Calculated properties

Calculations on 3-atom Au nucleus on a Pt(111) substrate (lowest-energy flat-lying configuration) with r2SCAN+rVV10 (remark: the program warned about an electronic state) yield a shortest Au-Au distance within the cluster of 2.79 Å, a shortest distance to a surface Pt atom of 2.68 Å, a net Bader charge on the cluster of 0.02 e, a net Hirshfeld spin moment on the cluster of 0.0 μB and an adhesion energy against the free cluster frozen in this shape (positive if bound) of 6.87 eV.
With r2SCAN+rVV10, we obtain for the reaction MoCp2H2 → MoH(C5H5)2* + H* (MoCp2H2 = bis(cyclopentadienyl)dihydridomolybdenum) at a full inhibitor layer of aniline (bound by aniline → C6H6N* + ½ H2; 2.6 per nm²), less one molecule per cell, on bare (110) face of molybdenum (1.54 nm² supercell) a Bader charge of the reacting H atom at the transition state of -0.43 e.
With LAK on r2SCAN geometries, we obtain for a Zn atom (bonded to 4 O and 1 H; to 4 O without the defect; 1.71 Å from the defect) at interstitial H (charge -1; as H on metal; nearest metals Ga at 1.6 Å, Zn at 1.7 Å, Ga at 3.1 Å, Ga at 3.1 Å and Ga at 3.1 Å) in underdense amorphous InGaZnO4 of density 5.53 g/cm³ (remark: such values missed their lab check; a learned potential made the glass; usually not the lowest form at this charge) a quadrupole coupling C_Q of ⁶⁷Zn of 17.9 MHz.
Calculations on a freestanding [001]-oriented nanowire, 0.45 nm in diameter, of TiAl (P4/mmm, tetragonal) (indices of the four-atom cell, 4 atoms per repeat, as Al2Ti2, 300 K, current along the wire) with r2SCAN meta-GGA (remark: not checked against measurements; magnetic here, unlike the bulk, perhaps spuriously) yield a ballistic conductance (Fermi level shifted by -0.2 eV) of 2.44 G₀, a ballistic conductance (Fermi level shifted by -0.1 eV) of 1.59 G₀, a ballistic conductance (Fermi level shifted by +0.1 eV) of 1.50 G₀ and a ballistic conductance (Fermi level shifted by +0.2 eV) of 1.41 G₀.
Calculations on Se at the O position (Se(O)) in low quartz (SiO2) (μ_tot(q = +2) = 2 μB, μ_tot(q = +1) = 1 μB, q = +2 in a metastable atomic configuration) with HSE06 hybrid DFT (remark: the carrier changes its orbital on the way; one vibration describes it poorly; from an extrapolated curve; such barriers missed their lab check, and real ones can be far lower) yield a Marcus capture barrier (hole capture at charge +1) of 0.12 eV.
Calculations on AlCl3 adsorbed on bare zinc-blende ZnS(110) (molecularly adsorbed at 0.82 per nm²) with ωB97M-V//r2SCAN+rVV10 (remark: the same calculation in r2SCAN+rVV10 missed its lab check) yield an adsorption energy (against half a free Al2Cl6 molecule) of -1.35 eV.
With r2SCAN+rVV10, we obtain for a shorted metal-ferroelectric-metal structure of Pca2_1 Hf0.5Zr0.5O2(001) with W(110) as top and bottom electrodes (t = 8 cation layers, ordered alloy, bcc W strained to film, monodomain, abrupt interfaces, P = 0 for cubic fluorite, +1/2 N per outermost cation at top interface, P down (away from top)) (remark: not checked against measurements; includes any change in the interface's reconstruction) an energy change from the stoichiometric interface (relative to N2 at 0 K, uncorrected) of -2.23 eV per N added.
Calculations on PtCl2(CO) + H2 → PtH2Cl2(CO) (gas phase, oxidative addition) with ωB97X-D3(BJ) yield a Hirshfeld charge on the Pt in the first reactant of 0.41 e, a H-H distance (reacting bond in the second reactant) of 0.76 Å and a H-H Mayer bond order (reacting bond in the second reactant) of 1.00.
With RPBE on r2SCAN geometries, we obtain for the recoil ejection of Si(NH2) from the surface of Si(100)-(2×1), with one NH2 and one H on each dimer, and every NH2 on the same side of the row (entire Si(NH2) fragment knocked perpendicularly away from the surface, initially held by 3 Si–Si bonds with its Si atom 2.25 Å lower than the highest atom, lateral cell area 1.18 nm², 0 K) (remark: the same calculation in r2SCAN missed its lab check on differences between elements' cohesive energies) a frozen-atom removal energy (to take neutral Si(NH2) far away with every atom frozen) of 5.42 eV.
Calculations on t-phase ZrO2 (P42/nmc) with 3.12% Mg (cation-site basis) and 1.56% compensating O vacancies (O-site basis) (film constrained in plane to the (111) net of the polar phase, biaxially strained by +1%, own lowest-energy orientation, alloy modeled by one Zr31MgO63 SQS) with DFT (PBEsol) (remark: the same calculation in r2SCAN+rVV10 missed its lab check) yield an energy relative to the polar Pca21 film of 13.9 meV per formula unit.
With r2SCAN ΔSCF, we obtain for Cl at the O position adjacent to N at the O position (Cl(O)–N(O)) in sapphire (Al2O3) (charge +2, atom: Cl with 1 N at 1.80 Å and 3 Al at 2.14 to 2.30 Å, part of the defect) (remark: such values missed their lab check, which had only other elements) a core-level Cl 2p binding-energy shift (relative to Cl on O's site at charge +1) of 1.91 eV, an initial-state part of the Cl 2p shift (relative to Cl on O's site at charge +1) of 2.55 eV and a final-state (screening) part of the Cl 2p shift (relative to Cl on O's site at charge +1) of -0.64 eV.
Calculations on the reaction SiHCl* → SiCl* + H* on NbSi2(10-12) with non-spin-polarized r2SCAN+rVV10//rev-vdW-DF2 (remark: the same calculation in rev-vdW-DF2 missed its lab check; these minima needn't be the lowest) yield a forward barrier from the local minimum just before the transition state of 0.023 eV and a reverse barrier from the local minimum just after the transition state of 0.231 eV.
With scalar-relativistic r2SCAN, we obtain for the copper–lead neutral-atom pair in isolation (lowest-energy state found, separate α and β spatial orbitals) an expectation value of S² (0.8 Å apart) of 0.76, an expectation value of S² (0.9 Å apart) of 0.76, an expectation value of S² (1 Å apart) of 0.76, an expectation value of S² (1.1 Å apart) of 3.76, an expectation value of S² (1.2 Å apart) of 3.76 and an expectation value of S² (1.3 Å apart) of 3.76.
Calculations on the reaction O-H* + O-Hf(NEtMe)3* → (O)2Hf(NEtMe)2* + HNEtMe (later ligand exchange; following O-H* + Hf(NEtMe)4 → O-Hf(NEtMe)3* + HNEtMe; the grafted Hf is bonded to two O and one OH of the surface) on OH-terminated amorphous HfO2 (6.7 OH/nm²) (1.19 nm² surface cell) with r2SCAN+rVV10 (remark: one patch of a glass that a learned potential made) yield a zero-point correction to the activation barrier (from the start of the path) of -0.06 eV.
Calculations on the Br-loss channel forming OsBr2⁻ in DEA to gaseous OsBr3 with CCSD(T)//ωB97X-D3(BJ) (remark: not checked against measurements) yield a thermochemical threshold energy at 0 K of -0.36 eV.
With RPBE, we obtain for a single Ni adatom on Ru(0001), with a quarter layer of O in hcp hollows (2×2) (unreacted adsorbed state) (remark: the same calculation in r2SCAN+rVV10 missed its lab check) a binding energy against the free atom (positive if bound) of 3.03 eV.